{"compound": "ordered Sc0.5In0.5N", "space_group": "P4/mmm", "system": "-1% uniaxial strain along [110]", "method": "SevenNet-l3i5+D3(BJ) (machine-learned potential)", "volume [Å³/atom]": 12}
{"compound": "baddeleyite-type TiO2", "space_group": "P21/c", "system": "at 16 GPa", "method": "LDA", "hole mass (harmonic mean over directions) [m_e]": 1.012, "measured": "TiO2 (anatase, I41/amd) at ambient pressure: hole mass = 0.8 m_e (298 K)"}
{"compound": "Nb2TiWS8", "space_group": "Cm", "method": "PBEsol", "volume [Å³/atom]": 21}
{"compound": "CaMg2Sb2", "space_group": "P-3m1", "system": "+1.5% biaxial strain in the (0001) plane, other dimensions held", "method": "PET-OMAD-S+D3(BJ) (machine-learned potential)", "energy relative to the unstrained cell [meV/atom]": 4.266, "mean in-plane stress, positive in tension [GPa]": 1.654}